DFT results

According to PBE+D3(BJ), AgYF2I2 (space group R3m) (remark: doubtful) has an electron effective mass of 0.53 m_0.

At the LDA level, BaSrZr$_{2}$O$_{6}$ (space group Pmm2, orthorhombic) (+1.2% [001] uniaxial strain) shows an electron effective mass of 0.57 m_0.

According to LDA, calcium carbodiimide (space group R-3m, rhombohedral) (sheared by +3% between the [0001] and [1-100] axes) (remark: doubtful) has an electron effective mass of 0.58 m_0.

At the r²SCAN level, B3N2P (space group Imm2) (+1.6% uniaxial strain along [100]) shows an electron effective mass of 0.34 m_0.